Computed values

We ran GGA-PBEsol on monoclinic Zr4Nb2CN5 (Pm) ((100) in-plane biaxial strain of -1%) and found that its unit-cell parameter a is 5.582 angstrom, its unit cell dimension b is 3.158 angstrom, its c lattice constant is 7.712 angstrom, its ρ is 7.728 g cm⁻³, its average nearest-neighbor distance is 2.222 angstrom and its shortest center-to-vertex distance in the Nb coordination polyhedron is 2.207 angstrom.
When trigonal In2GaAs2Sb (P3m1) (+1.8% shear, axes [1-100] and [0001]) is calculated with PET-OMAD-S (machine-learned potential), the energy relative to the unstrained structure is 0.557 meV atom⁻¹ and the τ is 0.354 GPa.
When cubic hafnium monoboride is calculated with GGA-PBE (remark: without LO-TO splitting), the highest optical phonon frequency at Γ is 448 1/cm.
When MgBi2TiO6 (R-3) (+1.5% biaxial strain in the (0001) plane, other dimensions held) is calculated with GGA-PBEsol, the energy relative to the unstrained structure is 4.477 meV atom⁻¹ and the average in-plane normal stress (+ tensile, − compressive) is 4.088 GPa.
When trigonal ordered SnSi1.5Ge0.5C2 (P3m1) (-2.25% biaxial strain parallel to (0001), zero out-of-plane strain) is calculated with rev-vdW-DF2, the electronic DOS in a window of about ±0.2 eV centered on the Fermi energy is 0.145 states/eV per atom, the energy relative to the unstrained structure is 17.33 meV atom⁻¹ and the average in-plane normal stress (+ tensile, − compressive) is -8.770 GPa.
When cubic LiMgIn2 (F-43m) (at p = 6 GPa) is calculated with PBE+D3+SOC, the electronic DOS in a window of about ±0.2 eV centered on the Fermi energy is 0.456 states/eV per atom and the average band velocity magnitude at EF is 8.970 10⁵ m/s.
We ran GGA-PBE on a sheet of TiSSe (remark: doubtful) and found that its WF is 5.42 eV.
We ran GGA-PBE on hexagonal HfWN2 (P-6m2) ((0001) in-plane biaxial strain of -1.2%) and found that its calculated bandgap energy is 0.00 eV.
We ran GGA-PBE on tetragonal In5P3Bi2 (I-4m2) and found that its cell volume per atom is 31.9 Å³ per atom.
When CaNi4O8 (R-3m) is calculated with GGA-PBE, the electronic DOS in a window of about ±0.4 eV centered on the Fermi energy is 0.488 states/eV per atom, the spin polarization near the Fermi level is 31.43 % and the largest single-site spin moment (m_max) is 1.416 μ_B.
We ran GGA-PBEsol on hexagonal CrFeCo2P2 (P-62m) and found that its net spin moment is 0.56 Bohr magnetons per atom.
When rhombohedral Cu2CdO4 (R3m) is calculated with GGA-PBEsol (remark: doubtful: it includes the strain energy of another functional's geometry), the E_f is -0.50 eV/atom.
When NaGdTi2O6 (Pmn21) is calculated with PBE+U, the largest single-site spin moment (m_max) is 6.840 μ_B.
We ran LDA on trigonal HfNb2CN2 (P3m1) ((0001) in-plane biaxial strain of +1.5%) and found that its calculated bandgap energy is 0.00 eV.
When orthorhombic WMo2Si6 (C222) (uniaxial strain ∥ [010]: -3%) is calculated with GGA-PBEsol, the distance from Mo to its farthest first-shell neighbor is 2.653 angstrom and the avg. transverse strain εT is 0.573 %.
When fluorite-type cobalt disilicide (Fm-3m) (at p = 12 GPa) is calculated with PET-OMat-S (machine-learned potential), the softest optical mode frequency at q = 0 (negative if unstable) is 347.2 1/cm.